Computed values

Crystal & Space group & Functional & Cell volume per atom [Å3/atom] \\
\hline
Zn$_{2}$HfO$_{4}$ & P4$_{3}$22, no. 95 & r2SCAN meta-GGA & 11.7 \\